{"compound": "Sr2ThLi2Se5", "space_group": "#12", "method": "DFT-PBEsol", "ε_s": 15.9}
{"compound": "VCrW", "space_group": "Fmm2", "method": "DFT-PBEsol", "D(E) averaged from about 0.4 eV below to about 0.4 eV above E_F [states/eV per atom]": 0.575, "highest Gamma-point phonon wavenumber of the calculated cell [cm⁻¹]": 338.7, "mixing enthalpy with respect to I4/mmm V2W and I4/mmm Cr2W [meV atom⁻¹]": -71.55}
{"compound": "LaRhGa6", "space_group": "#123", "method": "r²SCAN+SOC", "D(E) averaged from about 0.2 eV below to about 0.2 eV above E_F [states/eV per atom]": 0.313}
{"compound": "GeHf2Te3", "space_group": "#164", "method": "DFT (r2SCAN)", "volume per atom [A^3/atom]": 25.9}
{"compound": "Nb5Mo3C4", "space_group": "#8", "method": "HSE03", "D(E) averaged from about 0.4 eV below to about 0.4 eV above E_F [states/eV per atom]": 0.348, "mixing enthalpy with respect to P-3m1 Mo2C and P-3m1 Nb2C [meV atom⁻¹]": -24.82}
{"compound": "HfRu2B2", "space_group": "I4/mmm", "method": "DFT (r2SCAN)", "a [Å]": 3.732, "lattice parameter c [Å]": 8.629, "volumetric mass density [g cm⁻³]": 11.12, "⟨d_NN⟩ [Å]": 2.202, "shortest center-to-vertex distance in the Hf coordination polyhedron [Å]": 2.801, "maximum distance from Hf to its first-shell neighbors [Å]": 2.852}
{"compound": "NbSnS2Se2", "space_group": "#164", "method": "rVV10", "D(E) averaged from about 0.2 eV below to about 0.2 eV above E_F [states/eV per atom]": 0.412, "G_Hill [GPa]": 24.57, "Hill Young's modulus E_H [GPa]": 61.50, "stiffness matrix element C11 [GPa]": 120.8, "stiffness matrix element C12 [GPa]": 32.57, "stiffness matrix element C13 [GPa]": 17.41}
{"compound": "Fe2Co", "space_group": "#139", "system": "pressure: 12 GPa", "method": "MEAM (force field)", "volume per atom [A^3/atom]": 11.1}
{"compound": "Si3GeSn2", "space_group": "#119", "system": "(001) plane strained biaxially by +3%", "method": "GFN1-xTB (tight binding)", "volume per atom [A^3/atom]": 26.3}
{"compound": "SrCaBr2", "space_group": "R-3m", "system": "-1.5% uniaxial strain along [1-100]", "method": "PET-OMat-S (machine-learned potential)", "lowest optical-branch frequency at the BZ center (negative for an imaginary mode) [cm⁻¹]": 31.18}
{"compound": "In3BN3P", "space_group": "#156", "system": "(11-20) in-plane biaxial strain of +2%, no out-of-plane cell relaxation", "method": "hybrid DFT (HSE06)", "calculated E_g [eV]": 0.00}
{"compound": "ordered Sn0.5Ge0.5O", "space_group": "#99", "method": "MS1", "calculated minimum direct band gap [eV]": 2.166}